cubic Ca3SnSe4 (Pm-3m); r2SCAN+rVV10; volume 26.1 Å³ per atom
K3TeF (Pm-3m); DFT-HSE06; theoretical least direct gap 3.48 eV
NaSbO2(OH)2 (C2/m); r2SCAN+rVV10; density 3.99 g/cm³; energy above competing phases 27 meV/atom; cohesive energy 4.02 eV/atom
tetragonal lithium orthovanadate (Li3VO4) (I-42m), neutral O-site vacancy, O-rich limit; DFT-r2SCAN; formation energy 5.71 eV
Pd2AlSi (P21), (100) surface; DFT-r2SCAN; surface energy 1.07 J/m²
PaMnGe (Pnma); DFT-r2SCAN; volume 19.0 Å³ per atom
orthorhombic ZnBeO2 (Pna2_1), (100) facet; DFT-r2SCAN; ionization energy 6.43 eV
orthorhombic LuNiSi2 (Cmcm); DFT-r2SCAN; magnetic moment 0.00 μB per atom
rhombohedral Li3YPt2In2 (R3m); DFT-r2SCAN; magnetic moment 0.00 μB per atom
orthorhombic LuPaO4 (Pmmn); DFT-HSE06; theoretical least direct gap 4.62 eV
orthorhombic GdMgBO4 (Pnma); DFT-r2SCAN; volume 10.8 Å³ per atom
tetragonal BaCuGeO (I4/mmm); r2SCAN+rVV10; surface energy of the lowest termination of the easiest face 0.67 J/m²
Ti9W11N20 (Pm); DFT-r2SCAN; volume 9.8 Å³ per atom
Lu2Ge2O7 (Pnma), (100) surface; DFT-r2SCAN; ionization energy 7.11 eV
trigonal Ti6NiSb6 (P31m), non-spin-polarized; DFT-r2SCAN; density 6.63 g/cm³; cohesive energy 4.25 eV/atom; states at Fermi level 0.636 per eV per atom
hexagonal KZnP (P6_3/mmc); the study of doping limits (r2SCAN+rVV10, against HSE06's band edges); p-type doping limit above the valence-band top -0.98 eV; n-type doping limit below the conduction-band bottom -0.39 eV
BaTm2O4 (Cmcm), interstitial H; r2SCAN, against HSE06's band edges (remark: 4f levels left out); defect's donor level, below the conduction-band bottom 0.67 eV; defect's acceptor level, above the valence-band top 3.75 eV; defect's deepest level, from the nearer band edge 0.67 eV; formation energy of interstitial H⁺ at the valence-band top, from H2 gas -2.32 eV
orthorhombic SmMnSi2 (Cmcm), (170) facet; DFT-r2SCAN; surface energy 1.35 J/m²
orthorhombic CsSr5N10 (Cmmm); r2SCAN+rVV10; volume 18.1 Å³ per atom
LuZr2TaPbC3 (R-3m); DFT-r2SCAN; bulk modulus 159 GPa
monoclinic Pt2GaSi (P2_1/m), (013) facet; DFT-r2SCAN; work function 4.68 eV
SrCa2Zr6N9 (C2/m); DFT-r2SCAN; surface energy of the lowest termination of the easiest face 1.00 J/m²; work function of the lowest termination of the easiest face 1.59 eV
orthorhombic SmVO3 (Pnma); r2SCAN+U; shear modulus 89 GPa; Young's modulus 232 GPa
orthorhombic GaCrSiO5 (Pnnm); DFT-r2SCAN; formation energy -2.53 eV per atom
orthorhombic Ti4AgGa7Al4 (Immm); DFT-r2SCAN; magnetic moment 0.00 μB per atom
monoclinic ScHf5S8 (Cm); DFT-r2SCAN; magnetic moment 0.00 μB per atom
tetragonal calcium metasilicate (CaSiO3) (I4/mcm), N atom occupying an O lattice site; r2SCAN, against HSE06's band edges; defect's donor level, below the conduction-band bottom 4.68 eV; defect's acceptor level, above the valence-band top 2.02 eV; depth of N's deepest level 2.02 eV
tetragonal Sr3Sn4Se (I4/mcm), (001) facet; r2SCAN+rVV10; surface energy 0.72 J/m²
L12 NiAu3; DFT-r2SCAN; density 17.08 g/cm³; energy above competing phases 115 meV/atom; cohesive energy 3.62 eV/atom; states at Fermi level 0.67 per eV per atom
monoclinic Nd2YMgO5Cl (P2_1/c); r2SCAN+rVV10; shear modulus 57 GPa; Young's modulus 143 GPa
monoclinic ZnSCl2 (C2); DFT-r2SCAN; density 2.29 g/cm³; energy above competing phases 12 meV/atom; cohesive energy 2.76 eV/atom
orthorhombic SrCoAl4 (Cmcm); DFT-r2SCAN; magnetic moment 0.00 μB per atom